First-principles data

An O atom (bonded to 3 Ga; 2.69 Å from the defect) (the higher in coupling of 2 such) at an O vacancy holding one H (charge +1; as H on metal; the missing O was bonded to 3 Ga; nearest metals Ga at 2.0 Å, Ga at 2.0 Å, Ga at 2.2 Å, Ga at 3.1 Å and Ga at 3.3 Å) in am-Ga2O3 was studied in HSE06 on r²SCAN geometries (remark: such values missed their lab check; a learned potential made the glass), where its quadrupole coupling C_Q of ¹⁷O equals 6.49 MHz.
An O atom (bonded to 3 In and 1 Ga at 1.94 to 2.34 Å) in amorphous In-Ga oxide (In:Ga = 1:1) (defect-free, quenched sample 6) was studied in HSE06 on r²SCAN geometries (remark: such values missed their lab check; a learned potential made the glass), where its quadrupole coupling C_Q of ¹⁷O equals -1.84 MHz.
Within r2SCAN meta-GGA, an O atom (bonded to 2 In and 2 Ga; 3.97 Å from the defect) at interstitial H (charge -1; as H on metal; nearest metals Zn at 1.7 Å, Zn at 2.0 Å, In at 2.4 Å, In at 2.8 Å and Ga at 3.6 Å) in amorphous In-Ga-Zn oxide (In:Ga:Zn = 2:3:1) (remark: such values missed their lab check; a learned potential made the glass; usually not the lowest form at this charge; includes a lasting rearrangement of the glass) is found to have a quadrupole coupling C_Q of ¹⁷O of 4.02 MHz and a field-gradient asymmetry η of 0.75.
Within HSE06 on r²SCAN geometries, an O atom (bonded to 2 Ga and 1 Zn; 3.22 Å from the defect) at an O vacancy (charge +2; the missing O was bonded to 2 Ga and 2 Zn; nearest metals Ga at 2.2 Å, Ga at 2.4 Å, Zn at 2.5 Å, Zn at 2.8 Å and Ga at 3.4 Å) in amorphous Ga-Zn oxide (Ga:Zn = 5:1) (remark: such values missed their lab check; a learned potential made the glass) is found to have a quadrupole coupling C_Q of ¹⁷O of 4.96 MHz.